| Crystal | Symmetry | Theory | Orbital magnetic moment of the most magnetic atom (r2SCAN) [μ_B] |
|---|---|---|---|
| Co2B | No. 180 | r2SCAN with spin-orbit coupling in second variation | 0.048 |
| Mn3CuPo4 | No. 129 | r2SCAN with spin-orbit coupling in second variation | 0.105 |
| Mn5Ir2Ga | No. 115 | r2SCAN with spin-orbit coupling in second variation | 0.022 |
| FeCo | R-3m | r2SCAN with spin-orbit coupling in second variation | 0.051 |